Computed values

When Ba2MnReO6 (space group Fm-3m) is calculated with r²SCAN, the D(E_F) with spin-orbit interaction is 0.29 per eV per atom.
When rhombohedral Hf5Sc3N8 (space group R-3m) is calculated with r²SCAN, the D(E_F) with spin-orbit interaction is 0.23 per eV per atom and the binding energy per atom relative to free atoms (SOC included) is 7.09 eV per atom.
We ran r²SCAN on trigonal PtAgAsO6 (space group P-31c) and found that its D(E_F) with spin-orbit interaction is 0.31 per eV per atom.
When cubic Mo3W (space group Fm-3m) is calculated with r²SCAN, the D(E_F) with spin-orbit interaction is 0.50 per eV per atom.
When NdTe2 (space group P4/nmm) is calculated with r2SCAN+rVV10, the D(E_F) with spin-orbit interaction is 0.19 per eV per atom.
We ran r²SCAN on YbPt2 (space group Fd-3m) and found that its D(E_F) with spin-orbit interaction is 1.97 per eV per atom.
When hexagonal Ta3NiS6 (space group P6322) is calculated with r²SCAN, the D(E_F) with spin-orbit interaction is 0.25 per eV per atom and the binding energy per atom relative to free atoms (SOC included) is 5.62 eV per atom.
When hexagonal Pt2Te (space group P63/mmc) is calculated with r²SCAN, the D(E_F) with spin-orbit interaction is 0.53 per eV per atom.
When orthorhombic HgAg2GeTe2S2 (space group Fmm2) is calculated with r2SCAN+rVV10, the D(E_F) with spin-orbit interaction is 0.00 per eV per atom.
We ran r²SCAN on AuCu3-type Pt3Pu and found that its D(E_F) with spin-orbit interaction is 0.95 per eV per atom.
We ran r²SCAN on C15 V2Ta and found that its D(E_F) with spin-orbit interaction is 1.39 per eV per atom and its binding energy per atom relative to free atoms (SOC included) is 5.72 eV per atom.
We ran r²SCAN on hexagonal AlCuYb (space group P-62m) and found that its D(E_F) with spin-orbit interaction is 1.75 per eV per atom.
When Zr2SnC MAX phase (space group P63/mmc) is calculated with r²SCAN, the D(E_F) with spin-orbit interaction is 0.39 per eV per atom.
We ran r²SCAN on tetragonal W2B (space group I4/mcm) and found that its D(E_F) with spin-orbit interaction is 0.53 per eV per atom and its binding energy per atom relative to free atoms (SOC included) is 7.39 eV per atom.
We ran r²SCAN on tetragonal Sn4Pd3Sr2Ge (space group P-4m2) and found that its D(E_F) with spin-orbit interaction is 0.38 per eV per atom.
We ran r²SCAN on D1a Ni4W and found that its D(E_F) with spin-orbit interaction is 0.88 per eV per atom and its binding energy per atom relative to free atoms (SOC included) is 5.23 eV per atom.